Within HSE06 hybrid DFT, V_N defect in the interface region of SiO$_2$ on GaN(1$\bar{1}$00) (d = 3.3 Å from interface 1 into GaN, NN: 4 Ga) (remark: one site in one model; this method missed its lab check) is found to have a thermodynamic charge-state transition energy (+1/0) measured from the valence band top of amorphous SiO$_2$ of 3.92 eV, an E$_{CBM}$(a-SiO$_2$) − ε(+1/0) of 3.55 eV, a Fermi level position above the GaN VBM where the stable charge state changes between 0 and -1 of 3.05 eV, a depth of the (0/-1) level below the GaN conduction band minimum of 0.16 eV, a thermodynamic charge-state transition energy (0/-1) measured from the valence band top of amorphous SiO$_2$ of 3.95 eV and an E$_{CBM}$(a-SiO$_2$) − ε(0/-1) of 3.53 eV.
Within HSE06 hybrid DFT, Si on Hf's site near the interface of orthorhombic Hf0.5Zr0.5O2(100) on amorphous SiO2 (0.1 Å into the amorphous SiO2 from interface 1, at a site bonded to 6 O) (remark: one site in one model; a metastable level; includes a wider rearrangement of the stack; not converged with the cell's size; this method missed its lab check) is found to have a thermodynamic charge-state transition energy (-1/-2) measured from the valence band top of amorphous SiO$_2$ of 5.15 eV and an E$_{CBM}$(a-SiO$_2$) − ε(-1/-2) of 2.32 eV.